Calculations on a (111)-oriented fluorite-type AuGa2 surface (slab thickness = 3.5 Å) with r²SCAN yield a mean distance to the nearest neighbour of 2.557 Å, a distance between the film's outermost nuclei of 1.155 Å and a shortest distance between two atoms of 2.557 Å.

With vdW-DF2, we obtain for MnAg4Au4Cu2 in Cm, #8 (remark: doubtful: it includes the strain energy of another functional's geometry) an energy of mixing from MnAu8Cu2 and MnAg8Cu2 in the C2/m structure of -35.13 meV/atom.

With r²SCAN, we obtain for the (010) surface of Ba3LaO4 in C2/m (3.8 Å film) a surface energy of 0.50 J/m2.

With OFR2, we obtain for a (100)-oriented Pd2Zn5 surface in P4/mbm, #127 (slab thickness = 13.1 Å) (remark: doubtful: it includes the strain energy of another functional's geometry) a surface energy of 1.28 J/m2.

With HSE, we obtain for Sr2Rh4PdSb3 in P-4m2, #115 a density of states within about 0.4 eV of the Fermi level of 0.565 states/eV per atom.

Calculations on a nanosheet of TaW4S8Se2 in Cm, #8 (2-layer slab) with r2SCAN+D3(BJ)-ATM yield a cleavage energy of 0.35 J/m2.

With GW (G₀W₀@r2SCAN), we obtain for a neutral S-on-Te antisite (site 3 of 3) in Mo4S3Se2Te3 in Pm (24-atom cell) a calculated widest gap near the Fermi level of 1.161 eV and a calculated gap between filled and empty levels of 1.161 eV.

Calculations on a neutral Cu-on-Pt antisite (site 2 of 3) in Pt5Cu6Zn in Immm (36-atom cell) with r2SCAN+D3(BJ) (remark: doubtful: the average over energy may be far from the value at the Fermi level itself, and can even change the other way) yield a density of states within about 0.4 eV of the Fermi level of 0.506 states/eV per atom.